Computed values

| formula | system | functional | remark | Ru-F distance in the transition state (breaking bond) [Å] | magnitude of the transition state's imaginary frequency (rigid slab) [cm-1] | net Bader charge on the adsorbate in the transition state [e] | zero-point correction to the forward barrier [eV] |
|---|---|---|---|---|---|---|---|
| RuOF* → RuO* + F* on Ru(0001) precovered with 7.9 O/nm² | periodic surface cell of 1.02 square nanometres | rev-vdW-DF2 | the barrier may be too high, as the path starts above the reactants' lowest state | 2.72 | 75 | -0.32 | -0.03 |